{"formula": "Zn8Hf", "sg": "I4/mmm", "xc": "MACE-MPA-0 (machine-learned potential)", "lowest zone-center optical phonon frequency (negative if imaginary) [cm-1]": 63.83}
{"formula": "Pb4SSe3", "sg": "C2/m", "xc": "PET-MAD-S 1.6 (machine-learned potential)", "lowest zone-center optical phonon frequency (negative if imaginary) [cm-1]": 37.29}
{"formula": "Ru2Co2NiAl5", "sg": "R-3m", "xc": "DFT-PBEsol", "lowest zone-center optical phonon frequency (negative if imaginary) [cm-1]": 125.8}
{"formula": "GaSr2SbP", "sg": "P21/m", "xc": "MACE-MPA-0 (machine-learned potential)", "lowest zone-center optical phonon frequency (negative if imaginary) [cm-1]": 46.26}
{"formula": "OsBaF6", "sg": "R-3m", "xc": "DFT-PBEsol", "lowest zone-center optical phonon frequency (negative if imaginary) [cm-1]": -28.70}
{"formula": "Ca2ZnO3", "sg": "Cmc21", "xc": "rigid-ion Morse (force field)", "lowest zone-center optical phonon frequency (negative if imaginary) [cm-1]": 111.2}
{"formula": "ZnCuLaMg", "sg": "F-43m", "xc": "PET-MAD-S 1.6 (machine-learned potential)", "lowest zone-center optical phonon frequency (negative if imaginary) [cm-1]": 75.57}
{"formula": "NiPtCo4", "sg": "P6/mmm", "xc": "DFT-PBEsol", "lowest zone-center optical phonon frequency (negative if imaginary) [cm-1]": 54.32}
{"formula": "AuHfN", "sg": "I4/mmm", "xc": "MACE-MPA-0 (machine-learned potential)", "lowest zone-center optical phonon frequency (negative if imaginary) [cm-1]": 42.46}
{"formula": "Sr4Ag", "sg": "Fdd2", "xc": "PET-OMat-S (machine-learned potential)", "lowest zone-center optical phonon frequency (negative if imaginary) [cm-1]": 34.33}
{"formula": "Fr2RbSb", "sg": "P63/mmc", "xc": "DFT-PBEsol", "lowest zone-center optical phonon frequency (negative if imaginary) [cm-1]": 26.01}
{"formula": "Cu3NiPt", "sg": "Imm2", "xc": "EAM (force field)", "lowest zone-center optical phonon frequency (negative if imaginary) [cm-1]": 72.15}